[r²SCAN+rVV10] orthorhombic PtS3Sn (#62): V/N = 20.7 Å³/atom